Compound, Space group, Case, Functional, Remark, Result
m-zirconium dioxide, -, "complex of La on the Zr site and N on the O site, charge +1, spin 1/2, on the O site with 3 Zr at a mean 2.09 Å, about C1 symmetry, nucleus: Zr with 7 O at 2.06 to 2.33 Å, 3.22 Å from the atom with the most spin", DD-PBE0 on HSE06 geometries, the isotropic part lacks core polarization, ⁹¹Zr anisotropic hyperfine coupling constant b (A∥ = a + 2b) -1.93 MHz
Mo–O bond cleavage in MoO2(OH)-OMoO2OH (a cluster model of MoO3) by OH⁻ in aqueous solution, -, "no further explicit waters, etchant at 1 mol/L, hydrolysis", ωB97M-V/SMD//B3LYP-D4, "this method missed its lab check; the metal has fewer neighbors than in many solids, so may react far more easily than its film; the metal may hold too few waters; with so few waters the barrier may be far off; ωB97M-V's barriers on metals are below measured ones; forms with a further bridge, which can be much lower, were left out", "in vacuo electronic energy contribution to the free energy of activation at 25 °C -2.8 kJ/mol; solvation contribution to the Gibbs free energy of activation (implicit solvent, 25 °C) 24.6 kJ/mol; zero-point correction to the Gibbs free energy barrier at 25 °C -4.1 kJ/mol; ΔH_therm contribution to ΔG‡(25 °C) -1.6 kJ/mol; entropic contribution (−TΔS‡) to the Gibbs free energy of activation at 25 °C 3.3 kJ/mol"
Sr/Ge co-substituted wurtzite AlN with cation-site fractions of 8.33% Sr and 8.33% Ge, -, "stress-free, one quasi-random Al40Sr4Ge4N48 cell, uniform polarization reversal through the layered hexagonal structure", DFT-LDA, not checked against measurements, "energy barrier for polarization reversal 275.5 meV per formula unit; E_reversed − E_initial (dopants fixed in place) 5.2 meV per formula unit; ferroelectric polarization P_s along c, half of the total reversal 2P_s 131.6 μC/cm²"
reaction Zr(cyclo[C(CH3)CHCCHCH])(MeCp)* → Zr(MeCp)* + cyclo[C(CH3)CHCCHCH]* on Al-terminated D023-ZrAl3(110), -, -, harmonic transition-state theory on RPBE//rev-vdW-DF2, "an adsorbate's ring lies on the surface, and has nearly left its metal; the saddle has no imaginary mode on a rigid slab; the barrier may be too low, as DFT didn't follow the whole path; DFT didn't follow the whole path", log10 k_fwd (s⁻¹) at 200 °C 3.8; log10 k_fwd (s⁻¹) at 300 °C 5.5; log10 k_fwd (s⁻¹) at 400 °C 6.6
a-InGaZnO (In:Ga:Zn = 3:1:1), -, "O atom (bonded to 3 In and 1 Zn at 1.95 to 2.32 Å), defect-free, quenched sample 5", r2SCAN with semicore states, such values missed their lab check; a learned potential made the glass, ¹⁷O quadrupolar coupling constant C_Q 2.77 MHz
Al(CH3)Cl2 adsorbed on Rh(100), -, -, RPBE//rev-vdW-DF2, "the same calculation in rev-vdW-DF2 missed its lab check on binding energies; some starts fell apart, so it may be short-lived", Gibbs adsorption energy within the harmonic approximation at 200 °C and 10 Pa 0.23 eV; Gibbs adsorption energy within the harmonic approximation at 300 °C and 10 Pa 0.49 eV; Gibbs adsorption energy within the harmonic approximation at 400 °C and 10 Pa 0.75 eV
"hydroxylated α-cristobalite SiO2(101) (single silanols, 4.9 OH/nm²)", -, "band of the antisymmetric Si-O stretch of O bonded to two Si (one mode per cell) at the reacting site before the step O-SiMe3* + MgCp2 → O-Mg(C5H5)* + Si(C5H5)Me3 (earlier: SiMe3(NMe2) binds at O-H and loses NMe2 as HNMe2), 1.6 nm² cell", rev-vdW-DF2, such values missed their lab check in r2SCAN+rVV10, vibrational frequency in the harmonic approximation 1042 cm⁻¹
bare Ru(0001), -, "band of the twist of CH2 bonded to C and three Ru (one mode per cell) at the reacting site before the step ZnEt* → Zn* + Et* (earlier: ZnEt2 dissociates at its bond to Et), 1.0 nm² cell", r2SCAN+rVV10, -, portion of the band attributable to the stated motion 76 %
amorphous In-Ga oxide (In:Ga = 1:2), -, "In atom (bonded to 6 O; 3.97 Å from the defect) at an O vacancy holding two H (charge +2; as one H on metal and a hydroxyl; the missing O was bonded to 3 Ga; nearest metals Ga at 1.8 Å, Ga at 2.3 Å, Ga at 2.7 Å, Ga at 3.0 Å and Ga at 3.0 Å)", HSE06 on r2SCAN geometries, "such values missed their lab check, which had only other elements; a learned potential made the glass", C_Q (e²qQ/h) of ¹¹⁵In 160 MHz
o-hafnia, Pca21, "complex of Ti on the Hf site and a H interstitial defect, charge +2, spin 1/2, about C1 symmetry, nucleus: O with 1 Ti at 2.07 Å, 2 Hf at 2.16 to 2.31 Å and 1 O at 2.23 Å, with the most spin", HSE, the electron may be partly the host's own, isotropic part of the ¹⁷O hyperfine tensor -61.5 MHz; electron–nuclear dipolar coupling constant T for ¹⁷O (A∥ = A_iso + 2T) -83.8 MHz; oxygen-17 quadrupole coupling constant (QCC) -7.40 MHz; quadrupolar asymmetry parameter η_Q 0.15; spin-up minus spin-down electron count in the atom's Voronoi cell 0.528 electrons; s-orbital spin population in the atom's PAW sphere 0.011 electrons
amorphous ZrO2/amorphous Al2O3 heterostructure, -, Zr atom (bonded to 6 O at 2.01 to 2.18 Å; 2.7 Å from the defect's centre; 3.0 Å into the amorphous ZrO2 from the interface) at interstitial H (charge +1; 4.1 Å into the amorphous ZrO2 from the interface) in a stack, r2SCAN ΔSCF on HSE06 geometries, atoms' shifts narrowly missed their lab check; one small model of the interface, Zr 3d core-level shift relative to the same atom in the defect-free structure 0.35 eV
"substrate-free ZrO2 film 6 cation layers thick, cut parallel to the (001) plane of the monoclinic P21/c crystal", -, "2×1 cell, bare, doped with 1 Sr for Zr and 1 O vacancy per 54 Å² cell, dopants in the middle layers", PBEsol on r2SCAN+rVV10 geometries, not checked against measurements; the doped film is only metastable, "E_sol (from rock-salt SrO, releasing m-ZrO2) 0.902 eV per Sr; magnitude of the dopant-induced change in the vacuum potential step across the slab 0.54 eV"
a-InGaZnO (In:Ga:Zn = 2:3:1), -, "Ga atom (bonded to 5 O; 3.62 Å from the defect) (the lower in shift of 2 such) at an O vacancy (charge 0; the missing O was bonded to 1 In and 2 Ga; nearest metals In at 1.3 Å, Ga at 1.8 Å, Ga at 2.4 Å, In at 3.3 Å and Zn at 3.5 Å)", r²SCAN, not checked against measurements; a learned potential made the glass; with the core hole its sign may differ, "ΔE_B(Ga 1s, initial state) with respect to the pristine-film Ga average -0.08 eV; change in the atom's initial-state Ga 1s binding energy on introducing the defect 0.09 eV"
gas-phase reaction Ti(NiPr2)(OMe)3 → Ti(OMe)3 + NiPr2, -, -, PBE0-D3(BJ), not checked against measurements, entropy change of the reaction at 298 K and 1 bar 207 J/(mol K)
Sc_Al at the CSL interface between Al3Sc(111) and wurtzite AlN(000-1) with N termination of the AlN, -, "one antisite atom per 1.16 nm², matched at 4:13 surface cells, rotated by 13.9°, AlN strained by 3.2% and 3.2%", r²SCAN, "this method missed its lab check; an idealized interface, with no sites tried inside the AlN; the conductor would break within itself first; the fracture surfaces are metastable", "work-of-separation change per antisite atom, Rice–Wang, Al3Sc fracture surface (embrittling if negative) 0.35 eV; areal change in work of separation, antisite atom on the Al3Sc fracture surface 0.05 J m⁻²"
alpha-Al2O3, R-3c, "La on Al's site next to La on Al's site, charge +1, spin 1/2, about C1 symmetry, nucleus: O with 2 Al at 1.88 to 1.94 Å and 2 La at 2.20 to 2.41 Å, 2.16 Å from the atom with the most spin", DD-PBE0 on HSE06 geometries, -, isotropic part of the ¹⁷O hyperfine tensor -74.9 MHz; electron–nuclear dipolar coupling constant T for ¹⁷O (A∥ = A_iso + 2T) -67.0 MHz; oxygen-17 quadrupole coupling constant (QCC) -6.56 MHz; spin-up minus spin-down electron count in the atom's Voronoi cell 0.394 electrons
β-PbF2(111), -, "reaction Pb* + 2 F* + 2 C2H6(g) → Pb vacancy + Pb(C2H5)2(g) + 2 HF(g) at a top Pb atom (originally bonded to 7 F), 1.35 nm² cell", ωB97M-V//r2SCAN+rVV10, r2SCAN+rVV10 missed its lab check on which materials etch; may include a rearrangement of the surface; the vacancy's form may be peculiar to r2SCAN+rVV10, net reaction energy per atom removed 5.93 eV
O diffusing inward at the Si-terminated C49-TiSi2(021) surface, -, "axes a < c < b, the most weakly bound atom of an adsorbed layer of 4.9 O atoms/nm² (4 per cell), with the others left on the surface, from its most stable site on the surface to that up to 2.37 Å deep", rev-vdW-DF2, not checked against measurements; the real surface would probably be partly covered by its own adatoms, overall activation barrier E_a (not ZPE-corrected) 2.16 eV; ΔZPE‡ -0.02 eV; attempt frequency at 300 °C 8.4e+12 s⁻¹
gaseous LaCl2(NCO), -, name: dichloro(isocyanato)lanthanum, binary-encounter-Bethe (BEB) theory on G0W0 levels//ωB97X-D3(BJ), not checked against measurements, total electron-impact ionization cross section Q_ion(12 eV) 0.361 Å²; total electron-impact ionization cross section Q_ion(15 eV) 2.73 Å²; total electron-impact ionization cross section Q_ion(20 eV) 6.61 Å²; total electron-impact ionization cross section Q_ion(30 eV) 11.7 Å²; total electron-impact ionization cross section Q_ion(50 eV) 16.0 Å²; total electron-impact ionization cross section Q_ion(70 eV) 16.9 Å²
SiO2 on Si3N4, -, Si atom (bonded to 3 N at 1.70 to 1.74 Å and 1 Br at 2.20 Å; bonded to the added Br; 2.0 Å into the amorphous Si3N4 from the interface) at a Si dangling bond (backed by three N) with added Br (charge 0; 2.6 Å into the amorphous Si3N4 from the interface) in a stack, PBEsol ΔSCF on HSE06 geometries, atoms' shifts narrowly missed their lab check; one small model of the interface; the frozen core made Si's shifts 12% too large in test molecules, "Si 2p core-level shift with respect to the mean binding energy in the interior of a-Si3N4 without the defect 0.43 eV; initial-state term of the Si 2p XPS chemical shift, measured from the mean peak position within the amorphous Si3N4 layer of the model without the defect 0.37 eV; Si 2p final-state shift, referenced to the mean peak position in the interior of the pristine amorphous Si3N4 0.06 eV"
non-polar orthorhombic (Pbcn) HfO2 with Eu on 6.25% of the cation sites and compensating vacancies on 1.56% of the O sites, -, "stress-free, one quasi-random Hf30Eu2O63 cell", r²SCAN, not checked against measurements, energy referenced to the polar Pca21 structure 46.0 meV per formula unit
amorphous oxide of Ga and Zn in the atomic ratio 1:5, -, "Zn atom (bonded to 4 O; 3.61 Å from the defect) at an O vacancy (charge +2; the missing O was bonded to 1 Ga and 2 Zn; nearest metals Zn at 2.2 Å, Zn at 2.3 Å, Ga at 2.7 Å, Ga at 3.1 Å and Zn at 3.3 Å)", HSE06 on r2SCAN geometries, such values missed their lab check; a learned potential made the glass; includes a lasting rearrangement of the glass, C_Q(⁶⁷Zn) 26.6 MHz
4H-SiC(0001):OH (all top Si atoms singly terminated), -, "surface O atom (bonded to H and Si, and to Al of the adsorbate; donating an H bond to O; 0.1 Å above the adsorbate-free surface's top heavy atom) beside intact adsorbed AlMe2(OiPr), coverage 1.02 per nm²", r2SCAN on r2SCAN+rVV10 geometries, an idealized termination, "ground-state QTAIM charge of O -1.56 e; Bader charge on O in the core-hole state, including the charge of the hole -0.95 e"
cubic Y2O3, Ia-3, "Si on Y's site next to interstitial O, charge +1, C1 symmetry, local vibrational mode: the highest of 5, mainly a stretch of O-O", RPBE at r2SCAN's lattice, "its lab check passed, but had no case like this", vibrational frequency in the harmonic approximation 900 cm⁻¹
amorphous In-Zn oxide (In:Zn = 1:5), -, "Zn atom (bonded to 3 O; to 4 O without the defect; 3.05 Å from the defect) at interstitial H (charge -1; as a hydroxyl; nearest metals Zn at 2.4 Å, Zn at 2.4 Å, Zn at 2.4 Å, Zn at 2.6 Å and Zn at 2.7 Å)", LAK on r2SCAN geometries, "such values missed their lab check; a learned potential made the glass; metals trap two of the electrons, and in HSE06 such forms are almost never as stable as charge +1; includes a lasting rearrangement of the glass", C_Q(⁶⁷Zn) -17.7 MHz
Ni(PF3)2 on Al-terminated NiAl(100), -, -, rev-vdW-DF2, this method missed its lab check, "formation energy referenced to solid Ni and gas-phase HF, PH3 and H2 -5.97 eV"
Ga7AlAs8, F-43m, "interstitial Ru, an ordered alloy", HSE, "a lower state may be missing; spin-orbit coupling matters here, and is left out; less sure for a partly filled d or f shell; this method missed its lab check", (1+/0) CTL above the VBM 0.65 eV; (1+/0) CTL below the CBM 0.83 eV
tetragonal titanium aluminum nitride TiAlN2, I41/amd, "I at a vacancy trap on the N sublattice, I next to 3 Al and 3 Ti and 10 N, including the vacancy's formation, I taken from HI with release of H2, removed N referred to the pure element", RPBE on rescaled r2SCAN geometries, "not checked against measurements; the small cell strains the trapped impurity, raising its energy", dissolution energy neglecting zero-point vibrations 11.48 eV; heat of solution with the ZPE correction calculated in r2SCAN 11.52 eV
wurtzite GaN, P63mc, "Ca on Ga's site next to Sn on Ga's site, charge +1, spin 1/2, about C1 symmetry, nucleus: N with 4 Ga at 1.92 to 1.96 Å, 2.87 Å from the atom with the most spin", PBEsol on HSE06 geometries, -, isotropic hyperfine parameter A_iso of ¹⁴N 2.06 MHz; axial part b of the ¹⁴N hyperfine interaction (A∥ = a_iso + 2b) 3.29 MHz; ¹⁴N NQCC 0.29 MHz; spin-up minus spin-down electron count in the atom's Voronoi cell 0.062 electrons
normal C-C bond near the interface between SiO2 and the polar faces of 4H-SiC (model 4), -, "1.1 Å into the 4H-SiC from interface 1, the Si face, (0001), of 4H-SiC against SiO2, total charge 0, reaction: C-C + H2S → C-SH + H-C", r2SCAN+rVV10, one path at one site in one model; an end point may not be fully relaxed; the path dips below its end; not checked against measurements, final-state energy relative to the isolated neutral site and gas-phase H2S 2.46 eV
"substrate-free Hf0.5Zr0.5O2 film 8 cation layers thick, cut parallel to the (110) plane of the monoclinic P21/c crystal", -, "Hf and Zr in alternate planes, with 1 × (O added as a peroxide) on each face per 38 Å² cell", r2SCAN+rVV10, not checked against measurements, bulk-referenced out-of-plane strain between cation planes 7 and 8 (labeled from the higher-vacuum-level side) -17.9 %
"P42/nmc-phase HfO2 whose cation sites are 12.5% Gd and whose O sites are 3.12% vacant, the vacancies compensating the dopant", -, "clamped to the polar phase's (001) plane at 0% biaxial strain, in its own lowest orientation, one quasi-random Hf28Gd4O62 cell", r2SCAN+rVV10, "this method missed its lab check; the tetragonal cell is distorted, and is tetragonal only on average", film energy relative to the polar orthorhombic phase (Pca2_1) film 3.5 meV per formula unit